With GGA-PBEsol, we obtain for cubic F6MnZr [#225] a magnetic moment of 0.62 μB per atom.
With LDA, we obtain for As2Cl2SnV [#10] (pressurized to 1 GPa) a magnetic moment of 0.07 μB per atom.
Calculations on Ca2CrGaO5 [#46] with PBE+U yield a magnetic moment of 0.00 μB per atom.
Calculations on FePt9 [P-6m2] with revPBE yield a magnetic moment of 0.38 μB per atom.